Simulation summary

At the HSE06-D3(BJ)//r2SCAN+rVV10 level, the reaction O-SiI3* + H → O-SiI2* + HI (ligand's removal by a hydrogen atom; following O-H* + SiI4 → O-SiI3* + HI; the grafted Si is bonded to one O of the surface) on low-cristobalite SiO₂(101) carrying 4.9 single (Q³) SiOH groups per 100 Å² (simulation cell of area 1.63 nm²) (remark: not checked against measurements; no saddle was found) shows an overall barrier (largest rise from any state to a later one, desorption included) of 0.45 eV.
At the HSE06-D3(BJ)//r2SCAN+rVV10 with a ωB97M-V cluster correction level, the etch step (*Si)GeF3 + F(g) → *Si• + GeF4(g) (F• breaking the last Ge-Si back bond, from the Ge side; once the site has reacted with 2 F2; Ge in place of the reacting Si atom) on Si(100)-(2×1) surface with every surface dimer terminated by one F per atom (cell area 1.18 nm²) (remark: r2SCAN+rVV10 missed its lab check on barriers; its electronic state is in doubt; no saddle was found; semilocal DFT tends to lower or remove radicals' barriers) shows an overall barrier (largest rise from any state to a later one, desorption included) of 0.45 eV.
According to r2SCAN+rVV10 on rescaled rev-vdW-DF2 geometries, diffusion of subsurface H toward the Rh(111) surface (adsorbed hydrogen at 14.2 atoms per nm² (8 per cell), only the most loosely bound atom below the surface, moving from its most favorable site between 2.15 and 4.3 Å deep to the most favorable one at most 2.15 Å deep) (remark: not checked against measurements; the slab may have a lower magnetic state) has an overall barrier (without zero-point energy) of 0.41 eV.
At the RPBE//r2SCAN+rVV10 level, the etch step *Hf + *NH2 + HBr(g) → *Hf-Br + NH3(g) (HBr turning NH2 into NH3) on aminated monoclinic-phase HfO₂(001) whose surface holds 3.8 bridging NH₂ and 3.8 bridging OH per nm² (cell area 1.06 nm²) (remark: not checked against measurements; a better way to the gas may need less; no saddle was found; the surface is metastable, as it has a lower form) shows an overall barrier (largest rise from any state to a later one, desorption included) of 0.26 eV.
According to RPBE//r2SCAN+rVV10, the etch step *RuO + *Cl → RuOCl(g) (the Ru is an adatom, and takes Cl from the terrace) on Ru(0001) with 4.0×10¹⁴ Cl/cm² on its terrace (cell area 1.01 nm²) (remark: not checked against measurements; a higher saddle may lie on the way; a structure isn't fully relaxed; the open-shell product is less sure) has an overall barrier (largest rise from any state to a later one, desorption included) of 3.78 eV.